Computed values

DD-PBE0 on HSE06 geometries run on C (space group Fd-3m), Be on C's site next to Be on C's site, charge +1, spin 1/2, about Cs symmetry finished: net spin on all the Be atoms = 0.09 electrons, net spin on all the C atoms = 0.91 electrons
r2SCAN on HSE06 geometries run on wurtzite GaN (space group P63mc), Be on Ga's site next to Mn on Ga's site, charge -1, spin 2, about Cs symmetry finished: net spin on all the Be atoms = 0.01 electrons, net spin on all the Ga atoms = 0.11 electrons, net spin on all the Mn atoms = 3.73 electrons, net spin on all the N atoms = 0.14 electrons